Calculated properties

[DFT-r2SCAN] peroxo species hosting self-trapped holes (charge state +2) in amorphous InGaZnO₄ from a 3 K/ps quench, on atoms within a few Å of an O site at the top of the valence band, originally bonded to Ga at 1.82 Å, Zn at 1.98 Å, Zn at 2.02 Å, Zn at 2.11 Å (remark: a learned potential made the glass; not checked against measurements, and a related check on crystals missed; a single hole may be bound too weakly; one site in one model): E_CBM - E(+2/+1) = 1.36 eV, E(+2/+1) - E_VBM = 0.08 eV